1. α-cristobalite SiO2(101) with a single-silanol density of 4.9 nm⁻², band of the antisymmetric C-H stretch of CH3 bonded to N (the higher in wavenumber of 2 such; 5 modes per cell) at the reacting site after the step Mg-O-H* + Hf(NMe2)4 → Mg-O-Hf(NMe2)3* + HNMe2 (earlier: MgCp2 binds at O-H and loses Cp as CpH, then H2O replaces the grafted group's Cp with OH, releasing CpH), 1.6 nm² supercell: r2SCAN+rVV10 (remark: the product may have lower forms) average bond length for the stretching mode 1.095 Å, Cartesian interatomic force constant along the bond 29.2 eV/Å²